First-principles data

Crystal; Symmetry; Case; Functional; Result
CdZn4Se3Te2; Imm2; -; r²SCAN; calculated energy band gap 1.34 eV
Hf4AuS8; F-43m; (001) surface, 10.4 Å film; PBEsol; "mean NN distance 2.405 Å; height difference between the highest and lowest nuclei in the film 8.538 Å; smallest interatomic separation 2.241 Å"
Hf3ZrRh2; P4/mmm; (110) surface, 4.6 Å film; r²SCAN; electronic DOS in a window of about ±0.2 eV centered on the Fermi energy 0.875 states/eV per atom
MgCdZnS3; P63mc, No. 186; -; EV93; harmonic mean of the directional hole effective masses 0.740 mₑ